Simulation summary

Ru2Al3 (I4/mmm), Ga substituting for Al (next to 9 Al and 5 Ru), 1 in 27 / PET-MAD-S 1.6 (machine-learned potential) / substitutional energy 0.58 eV
Ti3VO8 (Cm) / r²SCAN / average volume per atom 11.9 Å3/atom
K2Ag8Te3Se3 (Pmm2), La substituting for K (19-fold site), 1 in 4 / optB86b-vdW (remark: doubtful: it includes the strain energy of another functional's geometry) / substitutional energy -2.01 eV
Al3In5As2Sb6 (Pm) / GGA-PBEsol (remark: doubtful) / Debye temperature from elastic constants 225.3 K
Na3Cl2Br (I4/mmm), (110) face, 8.6-Å-thick slab / LDA / EA 2.30 eV
indium aluminum arsenide InAl5As6 (P-3m1) / r²SCAN+D3(BJ) / density of states N(E) averaged over approximately EF ± 0.4 eV 0.194 states/eV per atom
rock-salt TaC (Fm-3m), (001) surface, 8.9 Å film / MS2 / density of states N(E) averaged over approximately EF ± 0.2 eV 0.283 states/eV per atom
Si4C3Ge (Cm), (010) face, 8.0-Å-thick slab / GGA-PBEsol / E_surf 1.13 J/m^2
PtPd3Ge2Si2 (Pm) / MACE-MPA-0 (machine-learned potential) / transverse elastic wave velocity in the polycrystal 2.282 km s⁻¹ / Debye temperature from elastic constants 304.6 K
3R-NbS2 (R3m), sheet, 2 layers / PBE+D3(BJ) / work function 6.11 eV
LaAlO3 (lanthanum aluminium oxide) (Imma), neutral La-site vacancy, 40-atom supercell, elemental reference states / GGA-PBEsol / defect formation enthalpy ΔHf 12.46 eV
ZrTi2FeNi2 (P21/m), (010) surface, 6.2 Å film / MACE-MPA-0 (machine-learned potential) (remark: doubtful) / E_surf 1.94 J/m^2
Cd5ZnS2Se4 (R3) / Stillinger-Weber (force field) / compression modulus 58 GPa
Co2Al3 intermetallic (C2/m) / PET-OMat-S (machine-learned potential) / VRH shear modulus G 59.83 GPa / E_VRH 150.9 GPa / νH 0.261
Ti (titanium), (0001) surface slab, around 12 angstroms thick, outermost titanium swapped out for indium / GGA-PBEsol / work function 4.22 eV
ordered GaSe0.25S0.75 (Cm) / PBE+D3(BJ) (remark: without LO-TO splitting) / highest-frequency Γ mode without LO–TO splitting 361 1/cm